When a neutral P atom on As's site in β phase of the clean AlAs(001)-c(4×4) surface (1.28 nm² supercell) is calculated with r2SCAN+rVV10 (remark: this method missed its lab check), the E$_{seg}$, L8 → L1 (negative if favorable) is 0.51 eV, the segregation energy from the eighth atomic layer to the second atomic layer (a fourfold site next to two anions) (negative if favourable) is 0.14 eV, the segregation energy from the eighth atomic layer to the second atomic layer (a threefold site next to one anion) (negative if favourable) is 0.25 eV, the segregation energy from the eighth atomic layer to the fourth atomic layer (negative if favourable) is -0.09 eV and the segregation energy from layer 8 to layer 6, negative if favorable is 0.01 eV.
When a neutral Se atom on As's site in β phase of the clean GaAs(001)-c(4×4) surface (1.28 nm² supercell) is calculated with HSE06-D3(BJ)//r2SCAN+rVV10 (remark: r2SCAN+rVV10 missed its lab check; may include the trapping of the dopant's carrier), the E$_{seg}$, L8 → L1 (negative if favorable) is -0.12 eV, the segregation energy from the eighth atomic layer to the fourth atomic layer (negative if favourable) is -0.56 eV and the segregation energy from layer 8 to layer 6, negative if favorable is -0.17 eV.
We ran rev-vdW-DF2//r2SCAN+rVV10 on a neutral As atom on C's site in H-covered diamond(111) (0.88 nm² cell) (remark: r2SCAN+rVV10 missed its lab check; a carrier lies partly on the slab's underside; includes a rearrangement of the surface; its electronic state is in doubt; other bonds change too) and found that its E$_{seg}$, L8 → L1 (negative if favorable) is -3.71 eV.